At the HSE06 level, Ta5Nb2Ni6(10-11) in R-3m (4.2-Å-thick slab) shows a density of states within about 0.2 eV of the Fermi level of 0.701 states/eV per atom. According to GGA-PBEsol, Ni substituting for Al in HfFePdAl in I-4m2 (1 in 8) has a lattice constant a of 4.350 Å, a lattice constant c of 6.174 Å, a mean distance from the doped site to its 8 nearest neighbours of 2.685 Å and a change in volume per atom of -0.948 %. According to r²SCAN, the neutral Pd vacancy (V_Pd) in PtPdCu6 in P4/mmm (32-atom simulation cell, with respect to the elemental phases) has a formation energy of 1.9 eV. Measurements on bulk TiSi (Pnma) find a band gap of 0 eV (metallic, no gap). According to vdW-DF-cx, FeB-type TiSi(110) (9.5-Å-thick slab) has a computed band gap of 0.0 eV. At the GAM level, a neutral Ge self-interstitial (Ge_i) in Ge5Si7 in P2 (48-site supercell, μ_Ge at the Ge-rich limit) (remark: doubtful: it includes the strain energy of another functional's geometry) shows a formation energy of 3.7 eV. At the mBEEF level, YCo2Zn in R3m shows a density of states within about 0.2 eV of the Fermi level of 0.512 states/eV per atom, a mean Fermi velocity of 3.970 10⁵ m/s, a spin polarisation near the Fermi level of 3.73 % and a largest spin moment on one atom of 1.599 μB. At the GGA-PBEsol level, ZrAu2Ga in Fm-3m (remark: doubtful) shows a density of states within about 0.2 eV of the Fermi level of 0.366 states/eV per atom. At the GGA-PBEsol level, a film with its surfaces parallel to the (001) planes of AuCuIn (slab thickness of about 14 Å, indexed in the ordered cell, In atoms nearest the surface replaced with Al) shows a mean distance to the nearest neighbour of 2.647 Å, a height between the outermost atoms of 10.35 Å and a distance from a replaced site to the nearest atom of the rest of the film of 2.608 Å.